DFT results

monoclinic HfO₂, tin atom occupying a hafnium lattice site paired with a calcium atom occupying a hafnium lattice site, charge -2
functional: DFT-r2SCAN
remark: such values missed their lab check
initial-state ΔEB(O 1s), defective minus perfect crystal, for a single atom 3.1 Å from the defect centre (highest signed value of 3 site types there): -0.66 eV
initial-state O 1s BE shift vs. pristine bulk (one atom at 3.2 Å from the defect center, lower-valued of 2 distinct environments there): -0.99 eV
initial-state O 1s core-level shift (CLS, binding-energy scale) from pristine bulk for one atom in the shell 3.2 Å from the defect center, higher in value of the shell's 2 site classes: -0.24 eV
O 1s initial-state CLS (binding-energy scale, perfect-crystal reference) of one atom at a distance of 3.6 Å from the defect centre: -0.06 eV
O 1s initial-state CLS (binding-energy scale, perfect-crystal reference) of one atom at a distance of 3.9 Å from the defect centre: -0.78 eV
O 1s initial-state CLS (binding-energy scale, perfect-crystal reference) of one atom at a distance of 4.0 Å from the defect centre: -0.05 eV

monoclinic O₂Zr, interstitial fluorine atom paired with a calcium atom occupying a zirconium lattice site, charge -3
functional: DFT-r2SCAN
remark: such values missed their lab check
O 1s initial-state CLS (binding-energy scale, perfect-crystal reference) of one atom at a distance of 2.0 Å from the defect centre: -1.23 eV
O 1s initial-state CLS (binding-energy scale, perfect-crystal reference) of one atom at a distance of 2.1 Å from the defect centre: -1.11 eV
O 1s initial-state CLS (binding-energy scale, perfect-crystal reference) of one atom at a distance of 2.6 Å from the defect centre: -0.81 eV
O 1s initial-state CLS (binding-energy scale, perfect-crystal reference) of one atom at a distance of 2.7 Å from the defect centre: -0.87 eV
initial-state O 1s BE shift vs. pristine bulk (one atom at 3.0 Å from the defect center, lower-valued of 2 distinct environments there): -0.60 eV
initial-state O 1s core-level shift (CLS, binding-energy scale) from pristine bulk for one atom in the shell 3.0 Å from the defect center, higher in value of the shell's 2 site classes: -0.39 eV